1. rhombohedral IrRh2Ni2Al5 (11-20) surface (space group R3m, No. 160), 8.3 Å film: PBEsol work function 5.0 eV
2. tetragonal Ti4RuAg (110) surface (space group P4/mmm, No. 123), 6.4 Å film: HSE06 work function 4.1 eV
3. tetragonal Mg2Pt4Pd2B (101) surface (space group I4/mmm, No. 139), 4.6 Å film: PBEsol work function 5.3 eV
4. cubic Ni2As (111) surface (space group Fm-3m, No. 225), 12.5 Å film: BLYP work function 4.4 eV
5. Au2In, thin (101)-oriented layer, about 9 Å thick, with Sn for the outermost In: HSE06 work function 4.6 eV
6. YPd2Ge2 (space group I4/mmm), (100) surface, 4.2 Å film: optB88-vdW work function 4.4 eV
7. tetragonal MgAgCu2 (100) surface (space group I-4m2, No. 119), 9.6 Å film: HSE06 work function 3.8 eV
8. α-elemental tantalum (001) surface, 8.2 Å film: PBEsol work function 3.9 eV; vs observed: work function = 4.15 eV (single crystal, (001) face)
9. tetragonal VW2GeSi5 (110) surface (space group I4mm, No. 107), 9.0 Å film: PBEsol work function 4.4 eV
10. tetragonal HfTi2Ga2 (100) surface (space group P4/mbm, No. 127), 14.4 Å film: r2SCAN work function 4.0 eV
11. HfZrCuSi4, thin (001)-oriented layer, about 7 Å thick (on the ordered crystal's own axes), with Zn for the outermost Cu: PBEsol work function 4.4 eV
12. trigonal Sr6Rh2Ag (10-11) surface (space group P-31m, No. 162), 9.5 Å film: r²SCAN+SOC work function 2.4 eV
13. tetragonal Nb4AlB (101) surface (space group P4/mcc, No. 124), 3.9 Å film: r2SCAN work function 3.9 eV
14. tetragonal CaRhSb2 (100) surface (space group P4/nmm, No. 129), 10.8 Å film: r2SCAN work function 4.1 eV
15. Mg2Au4AgAl (space group R-3m), (11-20) surface, 11.4 Å film: HSEsol work function 4.5 eV
16. monoclinic Ti4Ta2C5 (110) surface (space group C2/m, No. 12), 8.8 Å film: v2-sregTM work function 3.1 eV
17. Ca2VIr3 (space group P63/mmc), (10-10) surface, 4.7 Å film: r²SCAN+SOC work function 2.9 eV
18. VPd2Au2 (space group I4/mmm), (110) surface, 5.9 Å film: MS-B86bl work function 4.8 eV
19. orthorhombic ScZr2Co (100) surface (space group Pnma, No. 62), 15.4 Å film: HSE06 work function 3.5 eV
20. cubic CaIrP (001) surface (space group P213, No. 198), 9.2 Å film: r2SCAN work function 3.9 eV
21. tetragonal MgRhZn (001) surface (space group I4/mmm, No. 139), 6.8 Å film: PBEsol work function 3.9 eV
22. cubic Pd2AuZn (110) surface (space group Fm-3m, No. 225), 11.0 Å film: HSE06 work function 4.8 eV
23. tetragonal Ta4CoP (101) surface (space group P4/mcc, No. 124), 5.7 Å film: HSEsol work function 4.2 eV
24. Ba2IrPdIn4 (space group Amm2), (010) surface, 9.0 Å film: rev-vdW-DF2 work function 3.5 eV
25. monoclinic Ni4ZnAl (100) surface (space group C2/m, No. 12), 7.6 Å film: LDA work function 4.9 eV
26. monoclinic Zr2RhAu6 (100) surface (space group C2/m, No. 12), 12.0 Å film: HSE12s work function 4.3 eV
27. orthorhombic IrAsTe (100) surface (space group Pmn21, No. 31), 17.7 Å film: r2SCAN work function 4.9 eV
28. trigonal GePbC (11-20) surface (space group P-3m1, No. 164), 5.8 Å film: r2SCAN work function 4.7 eV
29. rhombohedral Hf2InN (11-20) surface (space group R3m, No. 160), 8.0 Å film: PBEsol work function 3.5 eV
30. Au3Sn2Sb, (110) film, about 13 Å thick (on the ordered crystal's own axes), with Si for the outermost Sn: HSE06 work function 4.9 eV
31. monoclinic SrY2Ni4Ga2 (110) surface (space group C2/m, No. 12), 7.6 Å film: r²SCAN+rVV10 work function 3.4 eV
32. Ni5AsTe2, P substituting for As (P_As) in a sheet, 1 in 4: LDA work function 4.2 eV